Computed values

According to r2SCAN meta-GGA, CuSrRbF₆ in #74 has an electron effective mass along [100] of 2.0 m_e. According to r2SCAN meta-GGA, V₂BaTeO₈ in #14 has an electron effective mass along b of 12 m_e.